Simulation summary

Compound  Symmetry  System  Method  Remark  Result
MnTiF₆  Fm-3m  -  MACE-MPA-0 (machine-learned potential)  -  longitudinal speed of sound in a polycrystal 6.709 km/s; transverse speed of sound in a polycrystal 3.099 km/s; elastic Debye temperature 409.6 K
InAl3AsPSb2  I212121  -  r²SCAN  -  mean electron effective mass 0.22 m_e
CoNi2Se4  C2/m  -  r²SCAN  -  density of states within about 0.2 eV of the Fermi level 0.579 states/eV per atom
Ti₂Co₄GeAl  P4/mmm  -  OFR2  doubtful: it includes the strain energy of another functional's geometry  formation energy -0.5 eV/atom
Nb₃Co₂PtSi₃  P3m1  -  LDA  -  density of states within about 0.2 eV of the Fermi level 0.746 states/eV per atom; largest spin moment on one atom 0.000 μB; spin polarisation near the Fermi level 5.25 %
K₂NiCl₅  I4mm  -  r²SCAN  -  bulk modulus 16 GPa
La₃Cu₂Ge₄  C2/m  +1.2% [100] uniaxial strain  MACE-MPA-0 (machine-learned potential)  -  energy relative to the unstrained cell 0.969 meV/atom; uniaxial stress, positive in tension 1.131 GPa
VPt2SSe5  P3m1  -  rev-vdW-DF2  -  formation energy -0.5 eV/atom
Cd₂Hg₂STe₃  P3m1  ε_biax = +1% in the (0001) plane  LDA  -  volume 31 Å³/atom
C₂₄H₂₀Si  P-42₁c  ε_biax = +0.5% in the (110) plane  rVV10  doubtful: the cell isn't fully relaxed  hole mass (harmonic mean over directions) 2.698 m_e; energy relative to the unstrained cell 0.057 meV/atom; mean in-plane stress, positive in tension 0.051 GPa
Ga₄SbBi₃  R3m  -  r²SCAN  -  density of states within about 0.2 eV of the Fermi level 0.047 states/eV per atom
Cd₆S₂Se₃Te  Pm  -  PBEsol+D3  -  computed smallest direct gap 0.385 eV
SiSn  P4₁22  applied [100]–[001] shear of +1.8%  GGA-PBEsol  -  energy relative to the unstrained cell 0.964 meV/atom; shear stress 0.657 GPa
Cd₃ZnS₃Te  P3m1  -1% [11-20] uniaxial strain  GGA-PBEsol  -  volume 25 Å³/atom
Mn₃Co₄Ni₅  Pmm2  -  GGA-PBEsol  -  formation energy 0.0 eV/atom
CsCrS₂  Immm  -  PET-OMat-S (machine-learned potential)  doubtful: it relaxed to a cell whose proportions differ from the given one's by over 8%  formation energy -1.0 eV/atom